Computed values

r2SCAN gives tetragonal scandium zirconium zinc oxide ScZr2ZnO [P4/mmm] a 3d-projected local density of states at the Fermi level per eV per scandium atom of 0.57, a 4d-projected local density of states at the Fermi level per eV per zirconium atom of 1.00, a 3d-projected local density of states at the Fermi level per eV per zinc atom of 0.022 and a 2p-projected local density of states at the Fermi level per eV per oxygen atom of 0.079.